First-principles data

[r2SCAN] AuBaGe [P63/mmc]: total spin magnetic moment with spin-orbit coupling = 0.17 μB per formula unit